First-principles data

r2SCAN+rVV10 with HSE06 band edges run on orthorhombic antimony selenide, Pt replacing Sb (PtSb), Wyckoff position 4c, coordinated by 6 Se at an average distance of 2.95 Å (remark: spin-orbit coupling matters here, and is left out; less sure for a partly filled d or f shell; a charge may not be stable) finished: (+3/+1) transition level above the valence band = 0.27 eV, (+3/+1) transition level below the conduction band = 1.14 eV, (-1/-3) transition level above the valence band = 1.20 eV, (-1/-3) transition level below the conduction band = 0.21 eV
RPBE ΔSCF on r2SCAN+rVV10 geometries run on (0001) face of ruthenium with 25% of its hcp hollows filled by oxygen in a 2×2 superstructure, C atom (bonded to 3 H and N) of intact adsorbed HNEtMe, adsorption density 0.99 nm⁻² (remark: not checked against measurements) finished: core-level C 1s binding-energy shift (relative to C bonded to 3 H and N in gaseous HNEtMe, after adding the adsorbate-free surface's work function) = -0.79 eV
DFT (r2SCAN) run on A-type lanthanum oxide, native O interstitial paired with Ge replacing La (O_i–Ge_La), most stable geometry for each charge state (remark: the pair may not be bound; not checked against measurements) finished: defect relaxation volume in charge state +1 at EF = E_VBM = 0.2 Å3, relaxation volume at charge +1, Fermi level at the bottom of the conduction band = 0.5 Å3, dΔE_f/dε for (001) in-plane biaxial strain (positive in tension), q = +1, εF = 0 at the VBM = 227 meV/%, minimum ∂E_form/∂ε over orientations, uniaxial tension along [100] with lateral relaxation, charge state +1, Fermi level at Ev = -31 meV/%, maximum strain derivative of the defect formation energy over orientations, uniaxial tension along [100], charge state +1, Fermi level at the VBM = 82 meV/%
r2SCAN+rVV10//rev-vdW-DF2 run on the reaction Al(N(CH3)2)3* → Al(N(CH3)2)2* + N(CH3)2* on Al/Sc-terminated Al3Sc(111) precovered with 2.0 acac per nm², 2.03 nm² cell, acac: acetylacetonate (remark: the same calculation in rev-vdW-DF2 missed its lab check on clean surfaces' barriers; the layer rearranges into a higher form than its reference, and a lower one may exist) finished: forward barrier Ea,fwd, referenced to the adsorbed reactant = 0.79 eV
r2SCAN+rVV10 run on single Pd adatom at a close-packed step on vicinal Ir(100) finished: distance to the closest Ir atom at the foot of the step = 2.63 Å, Bader charge at the step's foot = 0.05 e, absolute Hirshfeld spin moment at the foot of the step = 0.00 Bohr magnetons
r2SCAN+rVV10 run on a Si dangling bond (backed by three O) near the interface of SiO2 on Si0.75Ge0.25(110) strained to Si, 4.3 Å into the amorphous SiO2 from interface 2, total charge 0, reaction: Si• + HCl → Si-Cl + H (remark: one path at one site in one model; an end point may not be fully relaxed; not checked against measurements) finished: initial-state energy, EIS, with the lone neutral dangling bond and HCl in the gas phase as the energy zero = 0.25 eV, relative energy of the final state (zero: separated neutral dangling bond and HCl gas molecule) = -0.59 eV, total-energy change from separated reactants to separated products = -0.43 eV
hybrid DFT (HSE06) run on ordered In0.25Al0.75As (P-43m), Mg interstitial defect (Mg_i), alloy with an ordered atomic arrangement (remark: a lower state may be missing; the guest may have taken a host atom's site; this method missed its lab check) finished: (+2/0) transition level above the valence band = 1.65 eV, (+2/0) transition level below the conduction band = 0.50 eV
DD-PBE0 on HSE06 geometries run on rutile GeO2 (P42/mnm), Al on Ge's site next to Si on Ge's site, charge 0, spin 1/2, about Cs symmetry, nucleus: Al with 6 O at 1.84 to 2.01 Å, part of the defect, 2.01 Å from the atom with the most spin finished: aluminum-27 nuclear quadrupole coupling eQV_zz/h = -4.68 MHz, spin density integrated over the atom's Voronoi cell = -0.006 electrons
DFT (r2SCAN) run on amorphous In-Ga-Zn-O (In:Ga:Zn = 2:1:3), O atom (bonded to 1 In and 3 Zn; 1.58 Å from the defect) at an O vacancy with one H 3.7 Å away (charge +1; as H on metal; the missing O was bonded to 3 In and 2 Zn; the metals nearest to the vacant site are Zn at 2.2 Å, In at 2.2 Å, In at 2.3 Å, In at 2.5 Å and Zn at 2.5 Å) (remark: not checked against measurements; a learned potential made the glass; without the cell's charged background, about 0.2 eV higher per unit of positive charge; with the core hole its sign may differ) finished: O 1s BE shift (initial state only) vs. mean O BE of the defect-free film = -0.28 eV, change in the atom's initial-state O 1s binding energy on introducing the defect = -0.34 eV
ωB97M-V//ωB97X-D3(BJ) run on gas-phase reaction Si(OCH3)3(CH2CH2CH3) + cyclo[NHSiH2NHSiH2] → Si(OCH3)2(CH2CH2CH3)(NHSiH2NHSiH2OCH3), second reactant: a molecular model of a silazane ring of two Si; surface modeled: silicon nitride (remark: not checked against measurements; a structure keeps a stray imaginary mode; a lower saddle may exist) finished: 298 K enthalpy of the transition structure for elementary step 2 of 2 on the singlet PES relative to infinitely separated reactants = 10.4 kJ mol⁻¹
rev-vdW-DF2 run on RhCp(CO)2 adsorbed on Rh(211) precovered with 1.7 (Cp) per nm², cell cross-section 1.78 nm^2 (remark: the layer rearranges into a higher form than its reference, and a lower one may exist; an adsorbate's ring lies on the surface, and has nearly left its metal; the search may have missed a lower arrangement of the layer) finished: net Bader charge of the adsorbate = -0.70 e, change in surface work function after adsorption = 0.09 eV, harmonic ν_max of the adsorbate = 3121 1/cm
r2SCAN molecular dynamics run on fluorinated (0001) surface of α-Al2O3 with 15.3 bridging F per nm², recoil ejection of Al from the surface, kick along the outward normal to the Al atom, which has 6 Al-O bonds to the surface and lies 2.89 Å below the highest atom, 1.37 nm² cell at 0 K, one trajectory after a recoil of 16.96 eV, the departing fragment being the kicked atoms with any ligands that hung on them, less any that have broken away finished: rise of the departing fragment at 4.99 fs = 0.54 Å, rise of the departing fragment at 10.42 fs = 1.07 Å, rise of the departing fragment at 15.25 fs = 1.52 Å, rise of the departing fragment at 21.46 fs = 2.06 Å, rise of the departing fragment at 28.59 fs = 2.59 Å, rise of the departing fragment at 36.37 fs = 3.02 Å
HSE06 on r2SCAN geometries run on amorphous In-Ga-O with In:Ga = 3:1, O atom (bonded to 2 In and 1 Ga; 2.92 Å from the defect) at an O vacancy holding two H (charge +2; as one H on metal and a hydroxyl; the missing O was bonded to 3 In and 1 Ga; nearest metals Ga at 2.0 Å, In at 2.1 Å, In at 2.2 Å, In at 2.4 Å and In at 3.6 Å) (remark: such values missed their lab check; a learned potential made the glass) finished: oxygen-17 quadrupolar coupling C_Q = 5.10 MHz
HSE06-D3(BJ)//r2SCAN+rVV10 run on α-cristobalite SiO2(101) slab with 4.9 single Si–OH groups per square nanometer of surface, reaction O-WF5* + H2Se → O-WF4(SeH)* + HF (co-reactant's ligand exchange; following O-H* + WF6 → O-WF5* + HF; the grafted W is bonded to one O of the surface), slab area 1.63 nm² per cell finished: lowest unoccupied eigenvalue of the final-state slab (E_vac = 0, any gas-phase product removed) = -4.90 eV
binary-encounter-Bethe (BEB) theory on Hartree-Fock orbitals with an ωB97M-V threshold run on gaseous Bi(OH), name: hydroxobismuth (remark: this method missed its lab check) finished: maximum total ionisation cross section by electron impact = 6.61 Å²
r2SCAN on HSE06 geometries run on bixbyite yttrium oxide, Fe replacing Y (FeY), charge +1, spin 2, on the Y site with 6 O at a mean 2.28 Å, about Ci symmetry, nucleus: Y with 6 O at 2.23 to 2.33 Å, 4.01 Å from the atom with the most spin, mean of 2 alike finished: spin density integrated over the atom's Voronoi cell = 0.003 electrons
DFT (r2SCAN) run on amorphous In-Zn-O with In:Zn = 1:1, In atom (bonded to 6 O at 2.10 to 2.35 Å), pristine structure from quench run 5 (remark: such values missed their lab check, which had only other elements; a learned potential made the glass) finished: ¹¹⁵In quadrupole coupling C_Q (eQV_zz/h) = 153 MHz, quadrupolar asymmetry parameter ηQ = 0.43
hybrid DFT (HSE06) run on Si2CN4 (Aea2), Cu on C's site finished: nearest-neighbour Cu–N distance, charge state -3 = 1.86 Å, off-center displacement of Cu (charge state -3) = 0.80 Å
optB86b-vdW on r2SCAN geometries run on platinum dialuminide (Fm-3m), vacancy-mediated Ag diffusion, on the Al sublattice, in a pair with one Al vacancy (remark: not checked against measurements) finished: impurity–vacancy binding energy (positive if attractive) = 0.02 eV
DFT (r2SCAN) run on V_O with 2 N substituting for 2 adjacent O, near the amorphous HfO2/amorphous In2O3 interface, distance from interface 1 into the amorphous In2O3: 2.4 Å (remark: one site in one model; the glass itself may hold the carrier; the defect moves or rebonds away from this site; an unsure charge correction; the same calculation in HSE06 missed its lab check) finished: E(+6/+5) − EV, with EV of amorphous In2O3 = 0.63 eV
r2SCAN+rVV10 run on amorphous silicon oxycarbide with 9% C and no H (modelled as Si42C10O64), reaction Si-C + HCl → Si-Cl + H-C of one molecule with one Si-C bond, at one 1.89 Å bond picked as typical, with the attacked Si bonded to 2 O and 2 C, and the leaving C to 4 Si at angles of 82°, 112° and 120° to the bond, with the molecule beside it, before it reacts (remark: the glass is a bond-switching model) finished: net Bader charge of the silicon atom under attack = 3.03 e, Bader charge of the leaving carbon = -2.74 e, Bader charge on the Cl atom of the molecule = -0.36 e, Bader effective charge of the H atom that undergoes transfer = 0.35 e
r2SCAN+rVV10 run on unpassivated GaP(110) surface, etch step ClF3(g) → Cl (on 1 P) + F (on 1 Ga and 1 P) + 2 F (each on 1 Ga), with the surface's Ga-P parted (ClF3 breaking its Cl-F bond), 1.25 nm^2 surface supercell (remark: not checked against measurements; no saddle was found) finished: barrier height measured from the initial state of the reaction path = 0.00 eV
r2SCAN+rVV10 run on a-HfAl2O5, one H2 molecule, at one cell's bottleneck, in a ring of 3 Al, 2 Hf and 5 O atoms, centred 1.85 Å from the nearest atom of the undisturbed glass, closest contact H to O 1.79 Å (remark: not checked against measurements; a learned potential made the glass; for the intact gas, which may also react with the glass) finished: gas permeation barrier, taken as the maximum insertion energy along the easiest path through the glass with respect to the free gas = 1.39 eV, migration barrier from the lowest-energy site to the highest saddle point on the most favorable path through the glass = 1.26 eV, zero-point vibrational energy correction to the permeation barrier height = 0.18 eV
DFT (r2SCAN) run on amorphous In-Ga-Zn-O (In:Ga:Zn = 3:1:1), O atom (bonded to 2 In, 1 Ga and 1 Zn; 2.76 Å from the defect) at interstitial H (charge -1; as H on metal; nearest metals Zn at 1.7 Å, In at 1.8 Å, Zn at 2.8 Å, Ga at 3.1 Å and In at 3.2 Å) (remark: not checked against measurements; a learned potential made the glass; usually not the lowest form at this charge; without the cell's charged background, about 0.2 eV higher per unit of positive charge; with the core hole its sign may differ) finished: O 1s BE shift (initial state only) vs. mean O BE of the defect-free film = 0.42 eV, change in the atom's initial-state O 1s binding energy on introducing the defect = 0.17 eV